* Nb5As2P3 [P-6m2]: PBEsol lowest ω_opt(Γ) (< 0 if imaginary) 95.12 1/cm
* B2NAs [Pmn21]: HSE06 (remark: doubtful: it includes the strain energy of another functional's geometry) formation energy 0.00 eV/atom
* Li2CrO2 [P-3m1]: HSE06 (remark: not the ground state) atomic volume 12.7 Å³ per atom
* Sn2ZnN [P63/mmc]: HSE06 computed band gap 0.00 eV
* In3Ga5Se5S3 [P3m1], +1.5% biaxial strain in the (0001) plane: MACE-MPA-0+D3(BJ) (machine-learned potential) (remark: without LO-TO splitting) highest-frequency Γ mode without LO–TO splitting 303 1/cm
* Hf3TaCN3 [Pmm2]: r2SCAN-L formation energy -1.54 eV/atom
* TaMo5 [Cmmm], -1% biaxial strain in the (001) plane: r2SCAN+SOC atomic volume 15.8 Å³ per atom
* LaNiBN [P4/nmm]: r2SCAN B0 158 GPa